Computed values

Formula & System & Theory & Remark & Result \\
\hline
the gas-phase reaction [Zr(NCO)4]2 → 2 Zr(NCO)4 & - & ωB97M(2)//PBE0-D3(BJ) & not checked against measurements & dissociation enthalpy at 298 K 113.0 kJ/mol \\
gas-phase reaction [MoH5]2 → 2 MoH5 & - & ωB97M-V//PBE0-D3(BJ) & not checked against measurements; unsure, as CCSD(T) disagrees & dissociation enthalpy at 298 K 287.1 kJ/mol; Gibbs energy of reaction at 298 K and 1 bar 229 kJ/mol; Gibbs energy of reaction at 500 K and 1 bar 191 kJ/mol; Gibbs energy of reaction at 700 K and 1 bar 153 kJ/mol \\
gas-phase reaction [Cu(iPr-amd)]2 → 2 Cu(iPr-amd) & iPr-amd: N,N'-diisopropylacetamidinato & ωB97M-V//PBE0-D3(BJ) & not checked against measurements; the functionals disagree widely & dissociation enthalpy at 298 K 393.8 kJ/mol; Gibbs energy of reaction at 298 K and 1 bar 320 kJ/mol; Gibbs energy of reaction at 500 K and 1 bar 269 kJ/mol; Gibbs energy of reaction at 700 K and 1 bar 219 kJ/mol \\
the gas-phase reaction Ti2Br8 → 2 TiBr4 & - & ωB97M(2)//PBE0-D3(BJ) & not checked against measurements & dissociation enthalpy at 298 K 13.2 kJ/mol \\
the gas-phase reaction [BCl2(OtBu)]2 → 2 BCl2(OtBu) & - & ωB97M(2)//PBE0-D3(BJ) & not checked against measurements & dissociation enthalpy at 298 K 48.2 kJ/mol \\
gas-phase reaction [InMe2(vinyl)]2 → 2 InMe2(vinyl) & - & r²SCAN-D4//PBE0-D3(BJ) & not checked against measurements & dissociation enthalpy at 298 K 87.6 kJ/mol \\
gas-phase reaction [FeI2]2 → 2 FeI2 & - & r²SCAN-D4//PBE0-D3(BJ) & a ground state's spin is unsure & dissociation enthalpy at 298 K 177.0 kJ/mol \\
gas-phase reaction [Al(NEt2)3]2 → 2 Al(NEt2)3 & - & ωB97M-V//PBE0-D3(BJ) & not checked against measurements & dissociation enthalpy at 298 K 199.4 kJ/mol; Gibbs energy of reaction at 298 K and 1 bar 117 kJ/mol; Gibbs energy of reaction at 500 K and 1 bar 65 kJ/mol; Gibbs energy of reaction at 700 K and 1 bar 16 kJ/mol \\
the gas-phase reaction [Al(vinyl)Cl2]2 → 2 Al(vinyl)Cl2 & - & PBE0-D3(BJ) & not checked against measurements & dissociation enthalpy at 298 K 125.4 kJ/mol; reaction entropy at 298 K and 1 bar 188 J/(mol K) \\
gas-phase reaction [Y(iPr)3]2 → 2 Y(iPr)3 & - & ωB97M-V//PBE0-D3(BJ) & not checked against measurements & dissociation enthalpy at 298 K 218.6 kJ/mol; Gibbs energy of reaction at 298 K and 1 bar 151 kJ/mol; Gibbs energy of reaction at 500 K and 1 bar 106 kJ/mol; Gibbs energy of reaction at 700 K and 1 bar 63 kJ/mol \\
the gas-phase reaction [Mg(NiPr2)2]2 → 2 Mg(NiPr2)2 & - & r²SCAN-D4//PBE0-D3(BJ) & not checked against measurements & dissociation enthalpy at 298 K 169.1 kJ/mol \\
gas-phase reaction [InH2Et]2 → 2 InH2Et & - & PBE0-D3(BJ) & not checked against measurements & dissociation enthalpy at 298 K 106.9 kJ/mol; reaction entropy at 298 K and 1 bar 193 J/(mol K) \\
gas-phase reaction [WEt5]2 → 2 WEt5 & - & ωB97M(2)//PBE0-D3(BJ) & not checked against measurements; a ground state's spin is unsure; the dimer is a loose pair & dissociation enthalpy at 298 K 25.7 kJ/mol \\
the gas-phase reaction [GeEt2]2 → 2 GeEt2 & - & ωB97M-V//PBE0-D3(BJ) & not checked against measurements; unsure, as CCSD(T) disagrees & dissociation enthalpy at 298 K 136.9 kJ/mol; Gibbs energy of reaction at 298 K and 1 bar 79 kJ/mol; Gibbs energy of reaction at 500 K and 1 bar 37 kJ/mol; Gibbs energy of reaction at 700 K and 1 bar -4 kJ/mol \\
gas-phase reaction [GaH]2 → 2 GaH & - & PBE0-D3(BJ) & not checked against measurements & dissociation enthalpy at 298 K 129.1 kJ/mol; reaction entropy at 298 K and 1 bar 121 J/(mol K) \\
gas-phase reaction [Y(SiMe3)3]2 → 2 Y(SiMe3)3 & - & r²SCAN-D4//PBE0-D3(BJ) & not checked against measurements & dissociation enthalpy at 298 K 376.6 kJ/mol \\
the gas-phase reaction [Y(vinyl)3]2 → 2 Y(vinyl)3 & - & ωB97M(2)//PBE0-D3(BJ) & not checked against measurements & dissociation enthalpy at 298 K 212.1 kJ/mol \\
gas-phase reaction [ZnMe(OEt)]2 → 2 ZnMe(OEt) & - & ωB97M-V//PBE0-D3(BJ) & not checked against measurements & dissociation enthalpy at 298 K 154.1 kJ/mol; Gibbs energy of reaction at 298 K and 1 bar 99 kJ/mol; Gibbs energy of reaction at 500 K and 1 bar 59 kJ/mol; Gibbs energy of reaction at 700 K and 1 bar 19 kJ/mol \\
gas-phase reaction [GaH2F]2 → 2 GaH2F & - & PBE0-D3(BJ) & not checked against measurements & dissociation enthalpy at 298 K 154.4 kJ/mol; reaction entropy at 298 K and 1 bar 172 J/(mol K) \\
gas-phase reaction [V(iPr)4]2 → 2 V(iPr)4 & - & ωB97M(2)//PBE0-D3(BJ) & not checked against measurements; a ground state's spin is unsure; the dimer is a loose pair & dissociation enthalpy at 298 K 15.4 kJ/mol \\
gas-phase reaction [La(OtBu)3]2 → 2 La(OtBu)3 & - & PBE0-D3(BJ) & not checked against measurements & dissociation enthalpy at 298 K 229.8 kJ/mol; reaction entropy at 298 K and 1 bar 198 J/(mol K) \\
gas-phase reaction [ZnCl(OMe)]2 → 2 ZnCl(OMe) & - & ωB97M(2)//PBE0-D3(BJ) & not checked against measurements & dissociation enthalpy at 298 K 191.5 kJ/mol \\
gas-phase reaction [Cu(triaz)]2 → 2 Cu(triaz) & triaz: 1,3-diisopropyltriazenido & ωB97M-V//PBE0-D3(BJ) & not checked against measurements; the functionals disagree widely & dissociation enthalpy at 298 K 402.5 kJ/mol; Gibbs energy of reaction at 298 K and 1 bar 333 kJ/mol; Gibbs energy of reaction at 500 K and 1 bar 286 kJ/mol; Gibbs energy of reaction at 700 K and 1 bar 239 kJ/mol \\
gas-phase reaction [InEtCl2]2 → 2 InEtCl2 & - & CCSD(T)//PBE0-D3(BJ) & - & dissociation enthalpy at 298 K 138.6 kJ/mol \\